First-principles data

r²SCAN gives Sr4Pt2Cd6Al5Ga3 (No. 42) (remark: doubtful) a mixing enthalpy with respect to P-4m2 Sr2PtCd3Ga4 and P-4m2 Sr2PtCd3Al4 of -4.342 meV atom⁻¹.

HSE06 predicts that a (100) slab of LaFe2PN (No. 63) (thickness t = 7.5 Å) has a density of states N(E) averaged over approximately E_F ± 0.2 eV of 0.350 states/eV per atom.

r²SCAN gives a (100) slab of MgNi2P2 (No. 139) (thickness t = 5.7 Å) an electron work function of 4.5 eV.

PET-OMat-S (machine-learned potential) gives GaAl4P4As (No. 8) a B_0 of 78 GPa.

LDA gives a (100) slab of Ta2W3Si10 (No. 12) (thickness t = 12.5 Å) an electron work function of 4.8 eV.

LDA predicts that PtNi2Ga (I-4m2) (remark: doubtful: it includes the strain energy of another functional's geometry) has a ΔE_f of -0.4 eV per atom.

SevenNet-l3i5 (machine-learned potential) predicts that Co at the Fe position in Zr5FeSb3 (No. 193) (1 of 4 replaced) has an energy of substitution of -0.3 eV.

PBEsol predicts that a neutral vacancy on the Mn sublattice in CuMn4GaSe8 (No. 119) (relative to the pure elements, supercell of 28 atoms) has a defect formation energy of 1.2 eV.

r²SCAN predicts that HgZn4Se2Te3 (No. 160) has a ΔE_f of -0.5 eV per atom.

r²SCAN+D4 gives a sheet of CuF3 (C2/m) (2 layers) a magnetization M of 0.5 μB/atom.

HSE06 gives Si substituting for C in Sc4C2SSe (P-6m2) (1 in 8) an energy of substitution of 1.8 eV.

WC predicts that La6As3BiSb2 (C2/m) (remark: doubtful: it includes the strain energy of another functional's geometry) has a mixing enthalpy with respect to P4/mmm La2AsBi and P4/mmm La2AsSb of -0.107 meV atom⁻¹.

r²SCAN+D3(BJ)-ATM predicts that a neutral Fr vacancy in FrCu3S2 (P-3m1) (36-atom cell, from the pure elements) has a defect formation energy of 3.5 eV.

r²SCAN predicts that Mg4Ag3Al (No. 123) has a density of states N(E) averaged over approximately E_F ± 0.4 eV of 0.283 states/eV per atom.

HSE06 predicts that I substituting for Te in Sc4As3Te (Cmmm) (1 in 4) has an energy of substitution of 1.2 eV.

r²SCAN predicts that a (101) slab of Nb5IrRh4 (No. 123) (thickness t = 8.4 Å) has a mean nearest-neighbour (NN) spacing of 2.672 Å, a slab thickness between the outermost nuclei of 7.694 Å and a shortest interatomic distance of 2.584 Å.